DFT (PBEsol) predicts that ordered W₀.₂Mo₀.₈Ge₂ in Fmmm has an electronic DOS in a window of about ±0.4 eV centered on the Fermi energy of 0.258 states/eV per atom, a VRH shear modulus G of 146.4 GPa, a Hill Young's modulus EH of 346.6 GPa, a Hill-averaged Poisson ratio of 0.184, a polycrystalline longitudinal elastic wave velocity vl of 6.258 km/s and a polycrystalline transverse sound velocity of 3.896 km/s. v2-sregTM predicts that a Sr_W center in Al₁₂W in Im3̄ (1 out of 4) has an electronic DOS in a window of about ±0.4 eV centered on the Fermi energy of 0.373 states/eV per atom. r2SCAN meta-GGA gives SnZnCa in P6₃mc an electronic DOS in a window of about ±0.4 eV centered on the Fermi energy of 0.099 states/eV per atom. r2SCAN meta-GGA gives a Pb_Ge center in PtCaGeSi₂ in I4mm (1 out of 9) an electronic DOS in a window of about ±0.4 eV centered on the Fermi energy of 0.277 states/eV per atom.